Simulation summary

Q: What does r²SCAN give for LaY₂Co₄Ga₂ [C2/m] (uniaxial strain ∥ [001]: +2.25%)?
A: The longest distance from La to its first shell of neighbours is 2.681 Å.

Task: estimate the r²SCAN result for LaY₃Co₂In₂ [Cm] (biaxially strained by +1% in the (001) plane).
Answer: longest distance from La to its first shell of neighbours 2.497 Å and strain normal to the (001) plane -0.616 %

Task: estimate the HSE06 result for LiLa₂RuO₆ [C2/m] (biaxially strained by -1.2% in the (001) plane).
Answer: longest distance from La to its first shell of neighbours 2.482 Å and strain normal to the (001) plane 0.819 %

Task: estimate the r²SCAN result for LiLa₂NbO₆ [P2₁/c] (uniaxial strain ∥ [001]: +1%).
Answer: longest distance from La to its first shell of neighbours 2.842 Å and mean transverse strain -0.326 %

Task: estimate the r²SCAN result for La₃Cu₂Sn₄ [C2/m] (biaxially strained by +2% in the (100) plane).
Answer: longest distance from La to its first shell of neighbours 3.606 Å and strain normal to the (100) plane -1.553 %

Task: estimate the r²SCAN result for La₄Pd₃Rh [P1̄] (biaxially strained by +1% in the (001) plane).
Answer: longest distance from La to its first shell of neighbours 3.296 Å and strain normal to the (001) plane -1.261 %

Task: estimate the r²SCAN result for Ca3LaRh4Sn8 [Cm] (at 1 GPa).
Answer: longest distance from La to its first shell of neighbours 3.551 Å and change in volume -1.325 %

Q: What does r²SCAN give for LaYNi2Ge4 [Amm2] (+1.5% biaxial strain in the (001) plane)?
A: The longest distance from La to its first shell of neighbours is 3.475 Å and the strain normal to the (001) plane is -1.411 %.